DFT results

Calculations on monoclinic Tl3Cr2PaSe6 (space group C2/m, #12) with r2SCAN+rVV10 yield a ρλ along the worst axis of 56.3 ×10⁻¹⁶ Ω m² and a spin polarization P of the electric current of 100 %.